HfVCo4 in F-43m, neutral cobalt monovacancy, 24-atom cell, chemical potentials of the pure elements | r²SCAN (remark: doubtful) | defect formation energy: 1.94 eV
MgRu2Ge2 in P4/mbm, neutral magnesium-on-ruthenium antisite defect, 30 atoms per supercell | GGA-PBEsol | density of states within about 0.4 eV of the Fermi level: 0.361 states/eV per atom
MnSb2S4 in P-1 | MS2 (remark: not the ground state) | largest spin moment on one atom: 4.361 μB
HfMoAs in P31m, neutral hydrogen interstitial defect, 27 atoms per supercell | WC | density of states within about 0.4 eV of the Fermi level: 0.360 states/eV per atom